Computed values

compound; theory; remark; thermochemical threshold Eth(0 K) [eV]
electron-impact polar dissociation of Ga(SiH3) gas to SiH3⁻ + Ga⁺; CCSD(T)//ωB97X-D3(BJ); not checked against measurements; 6.84
gas-phase electron-impact dissociative ionization e + InFBr2 → InBr2⁺ + F + 2e; B2GP-PLYP-D3(BJ)//ωB97X-D3(BJ); not checked against measurements; 12.19
the gas-phase dissociative ionization e⁻ + IrO(OH) → IrO⁺ + OH + 2 e⁻; B2GP-PLYP-D3(BJ)//ωB97X-D3(BJ); not checked against measurements; 14.13
the gas-phase ion-pair formation e⁻ + GaMe2(GeH3) → GaMe2⁺ + GeH3⁻ + e⁻; r²SCAN-D4//ωB97X-D3(BJ); not checked against measurements; 7.20
the gas-phase dissociative electron attachment e⁻ + PO2F → PO2 + F⁻; PBE0-D3(BJ)//ωB97X-D3(BJ); not checked against measurements; 1.78
gas-phase dissociative ionization e⁻ + MoCl4(OiPr) → MoCl4⁺ + OiPr + 2 e⁻; ωB97M-V//ωB97X-D3(BJ); not checked against measurements; 11.30
gas-phase ion-pair formation e⁻ + AlMe2(NHtBu) → AlMe2⁻ + NHtBu⁺ (rearranged) + e⁻; ωB97M-V//ωB97X-D3(BJ); not checked against measurements; 8.45
gas-phase dissociative electron attachment e⁻ + Al(OMe) → Al⁻ + OCH3; ωB97M-V//ωB97X-D3(BJ); not checked against measurements; 4.75